DFT results

r2SCAN+rVV10 gives amorphous B53C30Si17 at 1.852 g/cm³ (remark: a learned potential made the glass) an average bond length d_avg of 1.784 angstrom, a per-atom formation energy of 0.409 eV/atom and a scalar pressure of -6.809 GPa.